Simulation summary

## Ni12AlAgCu2 (#2)
DFT-HSE06 results
remark: doubtful: it includes the strain energy of another functional's geometry
excess enthalpy over a mechanical mixture of C2/m Ni6AgCu and C2/m Ni6AlCu: 5.892 meV/atom